DFT results

Within DFT-r2SCAN, the hexagonal In<sub>2</sub>GaN<sub>3</sub>(11-21) surface (#169) (remark: may be polar) is found to have a specific surface energy of 1.84 J/m^2.

Within DFT-PBEsol, the tetragonal YbRh<sub>2</sub>Ge<sub>2</sub>(102) surface (#129) is found to have a specific surface energy of 1.45 J/m^2.

Within r2SCAN+rVV10, the rhombohedral KNbTe<sub>2</sub>(0001) surface (#160) (remark: may be polar) is found to have a specific surface energy of 0.58 J/m^2.

Within DFT-r2SCAN, the (0001) surface of BaTa2MoO6 (P-62m) is found to have a specific surface energy of 1.02 J/m^2.

Within DFT-r2SCAN, the trigonal Li<sub>3</sub>LaAs<sub>2</sub>(01-13) surface (#164) is found to have a specific surface energy of 0.72 J/m^2.

the monoclinic Cr<sub>4</sub>Nb<sub>9</sub>S<sub>16</sub>(10-1) surface (#5) was studied in DFT-r2SCAN, where its specific surface energy equals 0.99 J/m^2.

Within DFT-r2SCAN, the orthorhombic ordered Hf<sub>0.5</sub>Ti<sub>0.5</sub>Si<sub>2</sub>(100) surface (#38) is found to have a specific surface energy of 1.58 J/m^2.

A (210)-oriented surface of orthorhombic InBF<sub>4</sub> (indium(I) tetrafluoroborate) (#62) was studied in r2SCAN+rVV10, where its specific surface energy equals 0.17 J/m^2.

the tetragonal W<sub>2</sub>MoAu<sub>2</sub>Si<sub>5</sub>(001) surface (#129) was studied in DFT-r2SCAN, where its specific surface energy equals 1.08 J/m^2.

Within DFT-r2SCAN, the (110) surface of KLiBaCaH6 (F-43m) is found to have a specific surface energy of 0.39 J/m^2.

A (10-12)-oriented surface of hexagonal CaO (calcium oxide) (#194) was studied in DFT-r2SCAN, where its specific surface energy equals 1.18 J/m^2. In the lab, CaO (Fm-3m) shows a mean surface energy of 1.31 J/m² (heat of solution).

the orthorhombic LuSBr(001) surface (#59) was studied in DFT-r2SCAN, where its specific surface energy equals 0.02 J/m^2.

Within r2SCAN+rVV10, the hexagonal Sr<sub>5</sub>Bi<sub>3</sub>(0001) surface (#193) is found to have a specific surface energy of 0.56 J/m^2.

Within DFT-r2SCAN, the rhombohedral AlV<sub>3</sub>O<sub>6</sub>(0001) surface (#148) (remark: may be polar) is found to have a specific surface energy of 1.48 J/m^2.

the tetragonal Nb<sub>3</sub>CN<sub>4</sub>(120) surface (#86) was studied in DFT-r2SCAN (remark: perhaps lowered by a distortion), where its specific surface energy equals 0.02 J/m^2.

the hexagonal YZrRe<sub>3</sub>Os(10-13) surface (#186) was studied in DFT-r2SCAN, where its specific surface energy equals 2.64 J/m^2.

the hexagonal Cs<sub>2</sub>Sc<sub>6</sub>S<sub>9</sub>(0001) surface (#189) was studied in r2SCAN+rVV10, where its specific surface energy equals 0.34 J/m^2.

the monoclinic Ag<sub>12</sub>PbMg<sub>5</sub>Ge<sub>6</sub>Se<sub>24</sub>(310) surface (#5) was studied in DFT-r2SCAN, where its specific surface energy equals 0.31 J/m^2.

Within r2SCAN+U+rVV10, the tetragonal TlCu<sub>3</sub>O<sub>4</sub>(001) surface (#123) is found to have a specific surface energy of 0.29 J/m^2.

Within DFT-r2SCAN, the (101) surface of LaCuSb2 (P4/nmm) is found to have a specific surface energy of 0.74 J/m^2.

Within r2SCAN+rVV10, the tetragonal Li<sub>5</sub>SbTe(112) surface (#123) is found to have a specific surface energy of 0.55 J/m^2.

A (100)-oriented surface of triclinic Sm<sub>2</sub>SiO<sub>4</sub>(SeO<sub>4</sub>) (#2) was studied in r2SCAN+rVV10, where its specific surface energy equals 0.67 J/m^2.

Within r2SCAN+rVV10, the triclinic BC<sub>18</sub>O<sub>2</sub>F<sub>15</sub>(012) surface (#2) is found to have a specific surface energy of 0.14 J/m^2.

Within DFT-r2SCAN, the trigonal CdSe<sub>3</sub>I<sub>2</sub>(0001) surface (#147) is found to have a specific surface energy of 0.02 J/m^2.

Within DFT-r2SCAN, the beta-cristobalite-type germanium dioxide(101) surface (#122) (remark: may be polar) is found to have a specific surface energy of 2.05 J/m^2.

the orthorhombic Na<sub>2</sub>LiBa<sub>4</sub>AgTe<sub>4</sub>F<sub>4</sub>(100) surface (#16) was studied in r2SCAN+rVV10, where its specific surface energy equals 0.70 J/m^2.

Within r2SCAN+rVV10, the rhombohedral W<sub>3</sub>Te<sub>4</sub>(10-11) surface (#148) is found to have a specific surface energy of 0.46 J/m^2.

The (0001) surface of NdThB2CN3 (R32) was studied in DFT-r2SCAN (remark: may be polar), where its specific surface energy equals 1.48 J/m^2.

Within r2SCAN+rVV10, the monoclinic MgCdSb<sub>4</sub>SiBr<sub>8</sub>(10-2) surface (#8) (remark: may be polar) is found to have a specific surface energy of 0.24 J/m^2.

Within DFT-r2SCAN, the (11-20) surface of Sc5Hf2Ta3Os10 (R-3m) is found to have a specific surface energy of 2.85 J/m^2.

the tetragonal Cu<sub>2</sub>InAlTe<sub>4</sub>(001) surface (#121) was studied in r2SCAN+rVV10 (remark: may be polar), where its specific surface energy equals 1.04 J/m^2.

Within DFT-r2SCAN, the orthorhombic CdInAsTe(010) surface (#31) is found to have a specific surface energy of 0.26 J/m^2.